First-principles data

Rb2NiBr5 in I4mm, No. 107
functional: r2SCAN meta-GGA
total magnetic moment per atom: 0.12 Bohr magnetons per atom

Sc5MnCu4 in P4/mmm, (110) surface, 4.5 Å film
functional: DFT-LDA
remark: doubtful
total magnetic moment per atom: 0.27 Bohr magnetons per atom

CuB2C8N8 in C2/m, No. 12, freestanding sheet, 2 layers
functional: HSEsol
total magnetic moment per atom: 0.05 Bohr magnetons per atom

Co3PdNi in Cmcm, No. 63, (001)-oriented surface, 8.1 Å film
functional: r2SCAN+rVV10
total magnetic moment per atom: 1.37 Bohr magnetons per atom

MoMnFeGa in F-43m, (110) surface, 6.1 Å film
functional: r2SCAN meta-GGA
remark: doubtful
total magnetic moment per atom: 1.29 Bohr magnetons per atom

Co2Cu5 in C2/m, No. 12, (100)-oriented surface, 8.2 Å film
functional: optPBE-vdW
total magnetic moment per atom: 0.44 Bohr magnetons per atom

MnAlSi in P4/nmm, No. 129, (100)-oriented surface, 9.5 Å film
functional: HSE06 hybrid DFT
total magnetic moment per atom: 0.97 Bohr magnetons per atom

CrIrAl2 in Fm-3m, No. 225, (110)-oriented surface, 4.2 Å film
functional: DFT (PBEsol)
total magnetic moment per atom: 0.99 Bohr magnetons per atom